Calculated properties

At the r²SCAN level, cubic ZrCoNiSn (space group F-43m) shows an electronic density of states near the Fermi level (within about 0.2 eV) of 0.938 states/eV per atom and an average Fermi velocity of 2.397 10⁵ m/s.

At the PBEsol level, tetragonal Ba5Ag (space group P4/mmm) shows an average volume per atom of 48.8 Å3/atom.

At the PBEsol level, tetragonal Pt8In(100) (space group I4/mmm) (8.4 Å film) shows an E_surf of 2.31 J m-2.

At the HSE12s level, trigonal InSnBi(11-20) (space group P3m1) (3.4 Å film) (remark: doubtful) shows an electronic density of states near the Fermi level (within about 0.2 eV) of 0.442 states/eV per atom.

According to PBEsol, BaRhB (space group P4/nmm) has a C33 of 38.30 GPa, a C44 of 3.22 GPa and a ν_VRH of 0.284.

At the rMS-RPBEl level, the (001) surface of Au4Si (space group C2221) (11.7 Å film) shows a calculated Eg of 0.00 eV.

At the r²SCAN level, Nb4Mo3Cr (space group P4/mmm) shows an electronic density of states near the Fermi level (within about 0.4 eV) of 0.783 states/eV per atom.

According to r2SCAN+D4, tetragonal AuAl(001) (space group P4/nmm) (5.3 Å film) has a work function φ of 4.48 eV.

According to r²SCAN, a vanadium-on-Ge substitution in tetragonal germanium(IV) sulfide (space group I-42d) (1 in 16) has a substitution energy of -1.17 eV.

According to r²SCAN, the Cr_Sb defect (3-fold site) in rhombohedral Sb4Te3 (space group R-3m) (1 in 16) has a net magnetic moment of the simulation cell (spin only) of 3 Bohr magnetons and a highest spin moment of any atom of 3.701 Bohr magnetons.

According to rev-vdW-DF2, a two-dimensional (2D) nanosheet of monoclinic ordered WSe0.5Te1.5 (space group P2/m) (1 layer) (remark: doubtful) has an ionization energy of 4.95 eV.

According to PBEsol, a (11-20)-cut slab of YbZnSn (about 9 Å thick) has an a-axis length of 7.188 angstrom, a unit cell dimension b of 7.964 angstrom, a mean nearest-neighbour distance of 2.791 angstrom and an out-of-plane distance between the outermost atoms of 7.181 angstrom.

According to AM05, orthorhombic Mg6ZnGa (space group Amm2) has an electronic density of states near the Fermi level (within about 0.4 eV) of 0.360 states/eV per atom.

According to PBEsol, tetragonal CaIrGa3 (space group I4mm) has an electronic density of states near the Fermi level (within about 0.4 eV) of 0.463 states/eV per atom.

According to GAM, monoclinic W2CoRuCu3Ni (space group C2/m) has a formation energy per atom of 0.40 eV per atom.

At the r2SCAN+rVV10 level, the neutral As_In defect (site 3 of 7) in rhombohedral In7PAs4Sb2 (space group R3m) (42-atom cell) shows a net magnetic moment of the simulation cell (spin only) of 0.000 Bohr magnetons and a highest spin moment of any atom of 0.000 Bohr magnetons.

At the r2SCAN+D3(BJ) level, monoclinic ordered AtBr0.5Cl2.5 (space group Cm) (remark: doubtful: it relaxed to a cell whose proportions differ from the given one's by over 8%) shows an orientationally averaged effective hole mass (harmonic average) of 1.202 m_0, an arithmetic mean of the Voigt and Reuss shear moduli of 3.90 GPa, a Hill-averaged Young's modulus of 10.54 GPa, a highest zone-center phonon frequency of the computed cell of 314.5 cm⁻¹ and a ν_VRH of 0.352.

At the TM level, the neutral H_i defect in rhombohedral MnV2ZrO6 (space group R3) (40-atom cell, from the pure elements) (remark: doubtful: it includes the strain energy of another functional's geometry) shows a defect formation enthalpy ΔHf of 1.29 eV.

According to PBEsol, monoclinic Hg3Zn12S3As2Se10 (space group Cm) (close pair) (remark: doubtful) has an energy of the pair relative to the two isolated defects of -0.172 eV.

At the PBEsol+D3(BJ) level, a two-dimensional (2D) nanosheet of ordered In2SSe1.5Te0.5 (remark: doubtful) shows an ionization energy of 5.72 eV.

At the MACE-MPA-0 (machine-learned potential) level, the neutral P_Sb defect in monoclinic ordered Ga0.5Al0.5P0.5Sb0.5 (space group P2/m) (32-atom cell, from the pure elements) shows a defect formation enthalpy ΔHf of -0.78 eV.

According to vdW-DF-cx, hexagonal Zr3Ir2AuAl3(10-10) (space group P-62m) (18.9 Å film) has an electronic density of states near the Fermi level (within about 0.2 eV) of 0.499 states/eV per atom.

According to HSE12, a (100)-cut slab of CaPd2InGa (about 9 Å thick (on the ordered crystal's own axes), with Sn for the outermost Ga) has a work function φ of 4.01 eV.

At the PBEsol level, rhombohedral Ba2Pt6SiAs(11-20) (space group R-3m) (13.4 Å film) shows a work function φ of 4.32 eV.

According to HSE06, trigonal BaLaPd2Sb2(11-20) (space group P-3m1) (9.1 Å film) has a work function φ of 3.59 eV.

At the r²SCAN level, the Pb_In defect (site 1 of 2) in trigonal Y9In3O2 (space group P-3m1) (1 in 6) shows an a-axis length of 6.806 angstrom, a c lattice constant of 8.385 angstrom, an average distance from the dopant site to its 12 nearest neighbors of 3.415 angstrom and a relative change in volume per atom of 0.169 %.

At the PBEsol level, triclinic MgCoZn11 (space group P-1) shows an electronic density of states near the Fermi level (within about 0.4 eV) of 0.349 states/eV per atom.

According to HSE06, Ca4Pt3 (space group R-3m) has an electronic density of states near the Fermi level (within about 0.4 eV) of 0.293 states/eV per atom.

According to LDA, orthorhombic Ti5Te(100) (space group Cmmm) (6.0 Å film) has a calculated Eg of 0.00 eV.

According to CAM-B3LYP, LiBa2ReN4 (space group P21/m) has a calculated largest energy gap near the Fermi level of 5.731 eV and a calculated HOMO-LUMO gap of 5.731 eV.

At the PBEsol level, the Gd_Ca defect in pyrochlore calcium pyrotantalate (1 in 8) shows an a-axis length of 10.41 angstrom, an average distance from the dopant site to its 2 nearest neighbors of 2.217 angstrom and a relative change in volume per atom of 0.053 %.

According to optB88-vdW, hexagonal Hf4AlC2Te (space group P-6m2) (remark: doubtful: it includes the strain energy of another functional's geometry) has a formation energy per atom of -0.83 eV per atom.